DFT results

[r²SCAN] Fe4V3NbSb4 [#215]: electron effective mass = 0.57 m_e
[rVV10] Cd2Cl3Br [#25]: electron effective mass = 0.31 m_e
[r²SCAN] Al4NP2As [Pm] (remark: doubtful: the gap is so narrow that the bands may be inverted): electron effective mass = 0.19 m_e
[r²SCAN] Be4K4AsP3 [#44] (remark: doubtful): electron effective mass = 0.45 m_e
[GGA-PBEsol] Ca4PoTe3 [#221]: electron effective mass = 0.33 m_e
[SCAN] AlGa2NP2 [#44]: electron effective mass = 0.14 m_e
[GGA-PBEsol] SrSbS2Cl [#12]: electron effective mass = 0.37 m_e
[r2SCAN+D3(BJ)] CdK2SiSe4 [#82]: electron effective mass = 0.29 m_e
[GGA-PBEsol] TiCa2GeO6 [#225] (remark: doubtful): electron effective mass = 1.33 m_e
[r²SCAN] BaSrCdSb2 [Cm]: electron effective mass = 0.17 m_e
[optPBE-vdW] Hf3SeS5 [#146]: electron effective mass = 0.60 m_e
[r²SCAN] Cd2ZnMgSTe3 [#6]: electron effective mass = 0.15 m_e